Simulation summary

Within transition-state theory on rev-vdW-DF2//r2SCAN+rVV10, Mo(CO)6 adsorbed on OH/H-terminated Si(100)-(2×1) (one of each per dimer, all OH on the same side of the dimer row) (1.18 nm² cell, gas at 10 Pa) (remark: not checked against measurements) is found to have a log₁₀ of the equilibrium fractional surface coverage of the undissociated molecule at 250 °C, reactions excluded of -10.0.
Within r2SCAN, an O atom (bonded to 2 In and 1 Ga; 3.53 Å from the defect) at an O vacancy holding two H (charge +2; as one H on metal and a hydroxyl; the missing O was bonded to 4 In; nearest metals In at 2.0 Å, In at 2.2 Å, In at 2.3 Å, In at 2.5 Å and Ga at 3.5 Å) in amorphous 3:1:2 indium-gallium-zinc oxide (remark: not checked against measurements; a learned potential made the glass; includes a lasting rearrangement of the glass; without the cell's charged background, about 0.2 eV higher per unit of positive charge; with the core hole its sign may differ) is found to have an initial-state contribution to the O 1s binding energy shift from the average over O atoms in the defect-free film of -0.29 eV and a change in the atom's initial-state O 1s binding energy on introducing the defect of 0.08 eV.
The reaction O-H* + HfCp2Cl2 → O-Hf(C5H5)Cl2* + CpH (HfCp2Cl2 = dichlorobis(cyclopentadienyl)hafnium) on amorphous HfO2 with 6.7 OH per nm² (1.19 nm² cell) was studied in HSE06-D3(BJ)//r2SCAN+rVV10 (remark: not checked against measurements; one patch of a glass that a learned potential made), where its energy change of reaction from isolated reactants to adsorbed products equals -1.99 eV, its ΔE, separated reactants → separated products equals -1.52 eV and its reaction energy for desorption of the gaseous product equals 0.47 eV.
Within r2SCAN+rVV10//rev-vdW-DF2, the reaction Ru(tmm)(CO)3* → Ru(tmm)(CO)2* + CO* on Ru/Si-terminated CsCl-type RuSi(110) (tmm: trimethylenemethane) (remark: the same calculation in rev-vdW-DF2 missed its lab check; the saddle is mainly another motion than the bond's breaking) is found to have an Ea from the adsorbed reactant of 0.79 eV and a saddle-point energy with respect to the gaseous reactant of 0.17 eV.
Within r2SCAN on r2SCAN+rVV10 geometries, a missing O atom at the (010) 180° domain wall of ferroelectric orthorhombic ZrO2 (space group Pca2₁) (with the tetragonal pattern kept and the polar layers in register, charge 0, defect at (0.25, 0.75, 0.25) of the non-polar parent's cell, 3-fold O site, one defect per 54 Å² of wall) (remark: not checked against measurements) is found to have a defect-to-DW binding energy (positive means attraction) of 0.185 eV and an absolute value of the defect energy difference between the two domains of 0.001 eV.
Within PBEsol ΔSCF on r2SCAN+rVV10 geometries, a Se atom (bonded to 2 H, and to Cu of the surface) of intact adsorbed H2Se on pristine copper (111) substrate (coverage 1.14 per nm²) (remark: not checked against measurements) is found to have a shift in Se 3d5/2 core ionisation energy (binding energy plus adsorbate-free surface work function) relative to selenium attached to 2 H in H2Se gas of -1.36 eV.
Within LAK on r2SCAN geometries, an O atom (bonded to 2 In and 1 Ga; 2.39 Å from the defect) at interstitial H (charge -1; as H on metal; nearest metals Ga at 1.6 Å, Ga at 2.0 Å, In at 2.6 Å, Zn at 3.5 Å and Zn at 3.5 Å) in a-InGaZnO4 model prepared by cooling at 270 K/ps (remark: such values missed their lab check; a learned potential made the glass; usually not the lowest form at this charge) is found to have a ¹⁷O NMR quadrupolar coupling parameter C_Q of 5.36 MHz.
Within optB88-vdW//rev-vdW-DF2, CH3CH(CH3)OH* → CH3C(CH3)OH* + H* on Ru(0001) (remark: not checked against measurements) is found to have a reaction energy relative to isolated adsorbed species, without coadsorbate interactions of -0.03 eV.
Dy-doped rutile TiO2 with 2 Dy replacing Ti and 1 O vacancy per 8 formula units (lowest arrangement found, stress-free, space group Imm2, the ideal rutile cell's axes a ≤ b) was studied in LDA (remark: not checked against measurements; undoped rutile TiO2 comes out much too soft; includes local shifts around the defects), where its average polar displacement of Ti along a equals 0.076 angstrom, its avg. Ti polar shift ∥ b equals 0.076 angstrom, its c component of the average Ti polar displacement equals 0.000 angstrom and its ionic polarisation (point-charge model, formal valences) equals 9.4 μC/cm².
Within optB88-vdW//r2SCAN+rVV10, the reaction OH* + aniline → NHPh* + H2O on Cu2O(100) with 5.6 bridging OH per nm² (a model of copper's native oxide) (1.43 nm² cell) (remark: not checked against measurements) is found to have an energy change of reaction from isolated reactants to adsorbed products of -0.85 eV, a ΔE, separated reactants → separated products of -0.32 eV and a reaction energy for desorption of the gaseous product of 0.53 eV.
The (10-12) surface of Ni2Al3 [P-3m1] (outer planes as cut: AlNi/AlNi/Al/AlNi at depths of 0.0/0.5/1.3/2.0 Å, axes: 4.0 × 4.0 × 4.9 Å) was studied in optB88-vdW//rev-vdW-DF2 (remark: not checked against measurements), where its work function equals 4.83 eV.
Within LAK ΔSCF on r2SCAN geometries, an O atom (neighbours Ga at 1.80 Å (which has 4 O), Zn at 1.96 Å (4 O), In at 2.16 Å (6 O); H at 2.27 Å; 2.28 Å from the defect) at interstitial H (charge -1; as H on metal; nearest metals In at 1.8 Å, In at 2.0 Å, Ga at 2.8 Å, In at 3.1 Å and Zn at 3.2 Å) in amorphous 2:2:1 indium-gallium-zinc oxide (remark: not checked against measurements; a learned potential made the glass; usually not the lowest form at this charge; without the cell's charged background, about 0.2 eV higher per unit of positive charge) is found to have a ΔEB(O 1s) with respect to the pristine-film O average of -0.31 eV.
A freestanding 1.84 nm (010) film of Ni1 Si1 [#62] (11 atomic layers, with 3.5 N atoms/nm² adsorbed in an ordered layer on the top face, 300 K, current along [100]) was studied in RPBE on rescaled r2SCAN geometries (remark: not checked against measurements), where its ballistic conductance per unit width G/W equals 11.3 G₀/nm, its G_ballistic/A equals 0.470 ×10¹⁵ S/m², its ballistic G/A as a fraction of the bulk value equals 0.738, its fraction of bulk conductivity at the same constant scattering time equals 0.523 and its ballistic conductance relative to the clean film along the same crystal direction equals 0.795.
Within HISS + transition-state theory with a kT/h prefactor, a regular O atom near the interface of amorphous Al2O3 on amorphous InGa3Zn2O8 (6.5 Å into the amorphous InGa3Zn2O8 from interface 2, total charge +1, reaction: O-H → H on another O, sought towards the channel's middle) (remark: one path at one site in one model; not checked against measurements) is found to have a decadic logarithm of the ZPVE-corrected rate constant of the reverse reaction in s⁻¹ at 125 °C of 8.8 and a decadic logarithm of the ZPVE-corrected rate constant of the reverse reaction in s⁻¹ at 400 °C of 10.7.
Within DD-r2SCAN, a vacancy of La in hexagonal La2O3 [P-3m1] (net spin 1 μB at charge -2 and 0 μB at charge -3) (remark: one charge is never the lowest (negative U); the host also self-traps holes; from an extrapolated curve; such barriers missed their lab check, and real ones can be far lower) is found to have a ΔEb for hole capture, q = -3 (classical, from potential energy curves along the configuration coordinate) of 0.01 eV and an Eb (Marcus), hole capture, q = -3 of 0.00 eV.
Within r2SCAN, La replacing Sc (La_{Sc}) in Al7 N8 Sc1 [#8] (an ordered alloy) is found to have an unpaired electron number in the q = +1 state of 1 and an unpaired electron number in the q = 0 state of 0.0.
vapor-phase SiH3(OCH2CF3) splitting into neutral SiH3 and OCH2CF3 fragments was studied in PBE0-D3(BJ)//ωB97X-D3(BJ) (remark: not checked against measurements), where its dissociation energy at 0 K equals 4.46 eV.
Within PBEsol, the L12 Al3Sc Σ5 (210)[001] symmetric tilt boundary with Si replacing Al (0.89 solute atoms per nm²) (remark: not checked against measurements) is found to have a minimum E_seg with respect to an equivalent bulk Al3Sc site (negative if bound) of -0.46 eV.
oxygen vacancy in amorphous In–Ga–Zn–O (In:Ga:Zn = 2:1:3) (mean over O sites bonded to 1 In + 3 Zn) was studied in r2SCAN (remark: a learned potential made the glass; not checked against measurements), where its energy relative to the average O site, charge +2 equals -0.10 eV.
Within r2SCAN on r2SCAN+rVV10 geometries, the reaction Si-O + H2O → Si-OH + H-O of one molecule with one Si-O bond in amorphous MgSiO3 network (at one 1.62 Å bond picked as typical, with the attacked Si bonded to 4 O, and the leaving O to 2 Si at an angle of 122° to the bond) (remark: not checked against measurements; a learned potential made the glass; other bonds change too; the search is unsure in glasses with a metal) is found to have an initial-state energy (molecule next to the bond) referenced to the free gas and the bare glass of -0.68 eV.
Within LAK on r2SCAN geometries, a Zn atom (neighbours O at 1.88, 1.88 and 1.99 Å; nearest metal Zn at 2.76 Å; 2.18 Å from the defect) at an O vacancy (charge +1; the missing O was bonded to 1 Ga and 3 Zn; nearest metals Ga at 1.7 Å, Zn at 1.9 Å, Zn at 2.2 Å, Zn at 2.7 Å and Zn at 3.3 Å) in amorphous Ga-Zn mixed oxide with a molar Ga-to-Zn ratio of 1:5 (remark: not checked against measurements; a learned potential made the glass; the structure isn't a minimum in HSE06; the isotropic part lacks core polarization; this form is never the stable one in HSE06) is found to have a ⁶⁷Zn Fermi contact coupling constant of 2.4 MHz, a principal value of A(⁶⁷Zn) with the smallest magnitude of 1.9 MHz, a principal value of A(⁶⁷Zn) with the second-largest magnitude of -2.0 MHz and a ⁶⁷Zn HFC tensor principal value of greatest magnitude of 7.4 MHz.
Within harmonic transition-state theory on optB88-vdW//rev-vdW-DF2, *MoO2I → *MoOI + *O on Mo3Si(110) (Si-terminated) (remark: the same calculation in rev-vdW-DF2 missed its lab check on barriers) is found to have a log10 of the forward rate coefficient in s⁻¹ at 200 °C of 4.7, a log10 of the forward rate coefficient in s⁻¹ at 300 °C of 6.1, a log10 of the forward rate coefficient in s⁻¹ at 400 °C of 7.2 and a log10 of the backward rate constant in site⁻¹ s⁻¹ at 300 °C and unit coverages of 7.8.
gaseous SnF(NH2)2 (name: diamidofluorotin) was studied in ωB97X-D3(BJ), where its minimum Hirshfeld spin population on a single amido ligand equals 0.18 and its highest net Hirshfeld spin carried by any one amido (NH2) ligand equals 0.23.
Within PBE0-D3(BJ)//ωB97X-D3(BJ), gaseous In(O2CH)3 (name: tris(formato)indium) (remark: not checked against measurements) is found to have an IP_vert of 10.84 eV, an adiabatic ionisation energy to the rearranged cation of 10.14 eV, an EA_ad of 1.37 eV and an anion vertical detachment energy of 3.30 eV.
The reaction Si-N + H2S → Si-SH + H-N of one molecule with one Si-N bond in amorphous Si3N4 network (at one 1.82 Å bond picked for a low transition state, with the attacked Si bonded to 4 N, and the leaving N to 3 Si at angles of 90° and 134° to the bond, at the transition state) was studied in r2SCAN+rVV10 (remark: a learned potential made the glass; other bonds change too; the highest of 2 saddles), where its Bader charge on the attacked Si atom equals 3.00 e, its Bader charge of the leaving nitrogen equals -2.12 e, its partial charge (Bader) on the molecule's S equals -0.37 e and its Bader charge on the transferred H atom equals 0.18 e.
Within ωB97M-V//ωB97X-D3(BJ), the gas-phase ion-pair formation e⁻ + SiF3(OEt) → SiF3⁻ + OEt⁺ (rearranged) + e⁻ (remark: not checked against measurements) is found to have a thermochemical onset at 0 K of 9.12 eV.
A C atom (bonded to H and 2 C, and to 2 W of the surface; C-C 1.46 to 1.47 Å, C-surface W 2.43 to 2.45 Å; one of 2 alike) of intact adsorbed PhSH on pristine tungsten (110) substrate (coverage 0.88 per nm²) was studied in PBEsol ΔSCF on r2SCAN+rVV10 geometries (remark: its lab check passed, but had no case like this; at best metastable, as a reacted form is lower), where its EB(C 1s) (EF = 0, calibrated to one experimental line) equals 284.85 eV.
Within detailed balance with unit sticking on RPBE//rev-vdW-DF2, AlBr3 on Mo(111) (remark: the same calculation in rev-vdW-DF2 missed its lab check on binding energies; some starts fell apart, so it may be short-lived) is found to have a log10 of the rate constant for desorption in s⁻¹ at 200 °C of -14.9, a log10 of the rate constant for desorption in s⁻¹ at 300 °C of -9.4 and a log10 of the rate constant for desorption in s⁻¹ at 400 °C of -5.5.
Within rev-vdW-DF2//r2SCAN+rVV10, tetrakis(dimethylamido)hafnium adsorbed on a full inhibitor layer of butanethiol (bound by BuSH → C4H9S* + ½ H2; 5.4 per nm²), less one molecule per cell, on clean (111) surface of platinum (1.67 nm² cell) (remark: not checked against measurements) is found to have an energy of molecular adsorption, with negative values meaning bound of -0.69 eV.
Interstitial Na (Na_{i}) in wurtzite CdSe was studied in HSE06 + a hydrogenic model with r2SCAN's band mass (remark: a lower state may be missing; spin-orbit coupling matters here, and is left out; this method missed its lab check), where its (+/0) donor level above the valence band equals 1.57 eV and its (+/0) donor level below the conduction band equals 0.02 eV.
Within HSE06 on r2SCAN geometries, an In atom (bonded to 5 O at 2.08 to 2.24 Å) in amorphous 5:1:6 indium-gallium-zinc oxide (defect-free, quenched sample 1) (remark: such values missed their lab check, which had only other elements; a learned potential made the glass) is found to have a ¹¹⁵In quadrupolar coupling constant C_Q of -169 MHz.
One triplet O2 molecule in regular-density glassy SiO2 (structure created by bond switching) (at one cell's bottleneck, in a ring of 7 Si and 7 O atoms, centred 2.36 Å from the nearest atom of the undisturbed glass, closest contact O to O 2.48 Å) was studied in rev-vdW-DF2 on r2SCAN+rVV10 geometries (remark: the same calculation in r2SCAN+rVV10 missed its lab check on average over such films; the glass is a bond-switching model; the search can miss sites where the gas takes an electron or reacts), where its percolation barrier for permeation through the glass, measured from the free gas equals 0.81 eV and its migration barrier from the lowest-energy site to the highest saddle point on the most favorable path through the glass equals 1.07 eV.